Computed values

Crystal  Case  Method  Remark  Result
F-43m phase of GaAs with Be-for-Ga substitution at 6.25% of the Ga positions (doping level 1.4×10²¹ cm⁻³)  neutral dopants in a periodic supercell, undoped r2SCAN lattice parameters, without SOC  LAK on r2SCAN geometries  the same calculation in HSE06 missed its lab check  optical band gap widening of the undoped host with the same number of holes in the rigid-band model 0.627 eV; m_opt (pristine host, rigid-band model, equal hole density) 0.453 m_0; unscreened Drude plasma frequency of the pure host with equivalent rigid-band hole doping 2.05 eV
In2O3:Ta (Ia-3, 6.25% of In sites, [Ta] = 1.9×10²¹ cm⁻³)  neutral impurity under periodic boundary conditions, site surrounded by 6 O, site-symmetry group 2, cell held at the undoped r2SCAN lattice, without spin-orbit coupling  HSE06 on r2SCAN geometries  this method missed its lab check; another form is close in energy, and other methods may prefer it  Burstein–Moss shift of the undoped host at the same electron concentration in the rigid-band approximation 2.383 eV; rigid-band electron optical effective mass of the undoped host at equal carrier density 0.688 m_0; unscreened ħω_p (undoped host, rigid bands, same electron concentration) 2.77 eV